{"formula": "amorphous Si₂₇.₁Sc₉.₃Ti₂.₃O₃₈.₆N₂₂.₇", "xc": "a learned potential", "density (d) [g/cm3]": 2.931, "total atomic number density [atoms/nm³]": 79.341, "mean cationic coordination number": 4.439}